| formula | symmetry | case | method | remark | result |
|---|---|---|---|---|---|
| intermetallic WCrFeAl(110) | F-43m | 4.1 Å thick film | GGA-PBEsol | - | net magnetization 0.69 μB/atom |
| intermetallic ZrCu4Zn | F-43m | neutral antisite copper on the zirconium sublattice (Cu(Zr)), 24-atom simulation cell | LDA | - | electronic DOS in a window of about ±0.4 eV centered on the Fermi energy 0.441 states/eV per atom |
| intermetallic NbPd(100) | C2/m | 9.1 Å thick film | LDA | doubtful: it includes the strain energy of another functional's geometry | specific surface energy 2.18 J/m² |
| intermetallic TiAg3Zn12 | P4/mmm | - | WC | - | electronic DOS in a window of about ±0.4 eV centered on the Fermi energy 0.335 states/eV per atom |
| Cs2RhF4Cl2 | I4/mmm | neutral Cl interstitial, 36-atom cell | r²SCAN+D3(BJ) | - | theoretical largest Eg near the Fermi energy 1.214 eV; theoretical E_LUMO − E_HOMO 0.000 eV |
| Hf4Mn | I4/m | Zr substituting for Hf, 1 in 20 | GGA-PBEsol | - | energy of substitution 0.03 eV |
| intermetallic La3Cu(110) | P4/mmm | 7.7 Å thick film | r²SCAN+SOC | - | specific surface energy 0.77 J/m² |
| AuSb2S2 | P21/m | - | r²SCAN+SOC | doubtful: it includes the strain energy of another functional's geometry | E_f -0.16 eV per atom |
| Fe2GeO5 | Cmcm | - | r²SCAN | - | average volume per atom 11.1 Å^3/atom |
| Mg2STe | I-42d | - | r²SCAN | - | E_f -1.33 eV per atom |
| Nb2WMo8 | C2/m | (001) surface, 20.4 Å film | rev-vdW-DF2 | - | electronic DOS in a window of about ±0.2 eV centered on the Fermi energy 0.708 states/eV per atom |
| MAX-phase Ti2GaN | - | - | GGA-PBEsol | - | electronic DOS in a window of about ±0.4 eV centered on the Fermi energy 0.422 states/eV per atom |
| intermetallic AgCu9(100) | C2/m | 8.1 Å thick film | EAM (force field) | - | specific surface energy 1.51 J/m² |
| BiInTeS2 | Pm | - | rVV10 | - | ρ_calc 6.070 g cm⁻³; average nearest-neighbor distance 2.766 angstrom; lattice parameter a 7.160 angstrom; length of lattice vector b 4.059 angstrom; lattice constant c 9.893 angstrom; angle between the a and c axes of the conventional cell 101.1 degrees |
| intermetallic Zr10Ti2PdIn3 | Pmm2 | two dopants in close proximity | HSEsol | doubtful: it includes the strain energy of another functional's geometry | energy change ΔE on forming the pair from isolated defects -0.081 eV |
| ordered Sc2PSe0.25S0.75 | Fmm2 | - | PET-OMAD-S (machine-learned potential) | - | bulk modulus B 99 GPa |
| yttrium indium selenide Y4InSe3 | I4/mmm | (100) surface plane, 5.8 Å thick film | GGA-PBEsol | - | theoretical energy gap 0.00 eV |
| mercury zinc sulfide Hg5ZnS6 | P3m1 | - | r²SCAN | - | lattice parameter a 4.115 angstrom; lattice constant c 20.37 angstrom |
| yttrium cobalt aluminum carbide YCo2AlC | Cmcm | (100) surface plane, 5.7 Å thick film | r²SCAN+rVV10 | - | specific surface energy 2.51 J/m² |
| barium lanthanum ruthenium oxide Ba2LaRuO6 | P-1 | cobalt dopant on a ruthenium site (Co(Ru)), on 1 of 4 sublattice sites | GGA-PBEsol | not the ground state; doubtful: the moment doesn't fit the electron count, so bands are partly filled on this k-mesh | net spin magnetisation per cell 9.202 μ_B; maximum local spin moment 1.472 μ_B |
| ScCuOS | R-3m | (11-20) surface, 5.4 Å film | LDA | - | valence band maximum below the vacuum level 4.56 eV |
| barium silver hafnium selenide BaAg2HfSe4 | I222 | (001) surface plane, 12.8 Å thick film | SCAN | - | theoretical energy gap 1.49 eV |
| Sr2Pd3AsP2 | Immm | neutral missing palladium atom (v(Pd)) (site 2 of 4), 32-atom simulation cell | r²SCAN+SOC | - | electronic DOS in a window of about ±0.4 eV centered on the Fermi energy 0.328 states/eV per atom |
| H4MnPO5F | P-1 | neutral missing oxygen atom (v(O)) (site 2 of 5), 24-atom simulation cell | PBEsol+DMFT | - | largest local d moment surviving at long times in the paramagnet 4.863 μ_B; max. d-shell μ_inst 4.877 μ_B |
| MnGa2S2Se2 | C2 | silicon dopant on a gallium site (Si(Ga)) (site 1 of 2), on 1 of 10 sublattice sites | r²SCAN | - | theoretical largest Eg near the Fermi energy 1.605 eV; theoretical E_LUMO − E_HOMO 0.097 eV |
| Hf2CN4 | P-3m1 | - | SevenNet-0 (machine-learned potential) | - | E_f -1.20 eV per atom |
| MgZn2F6 | P-31m | - | vdW-DF3-opt2 | - | theoretical energy gap 4.44 eV |
| Sn5Ge3Si4 | P1 | neutral missing silicon atom (v(Si)) (next to 2 Ge, 1 Si and 1 Sn), 24-atom supercell, referenced to the pure elements | TM | doubtful: it includes the strain energy of another functional's geometry | E_f 1.10 eV |
| tungsten ruthenium nickel silicide W2RuNi2Si4 | P3m1 | (11-20) surface plane, 5.9 Å thick film | r²SCAN | - | electron work function 4.65 eV |
| ordered In0.25Ga0.75As0.25Sb0.75(010) | Cm | 11.0 Å thick film | GGA-PBEsol | - | electron work function 4.37 eV |
| ordered TaPtSi0.25Ge0.75 | Pm | - | GGA-PBEsol | - | E_f -0.55 eV per atom |
| In2Ga2SSe3 | Pm | - | PBEsol+D3(BJ) | - | effective mass of electrons 0.14 m₀ |